Computed values

r²SCAN run on HfCuZn2 in Cmcm finished: states at Fermi level with spin-orbit coupling = 0.56 per eV per atom, cohesive energy with spin-orbit coupling = 3.41 eV/atom
r²SCAN run on orthorhombic Ca-Y-Al compound CaYAl6 in Pmm2 finished: absorption of a small sphere in water (400 to 700 nm) = 10 μm²/μm³, absorption of a small sphere in water (700 to 1350 nm) = 3.7 μm²/μm³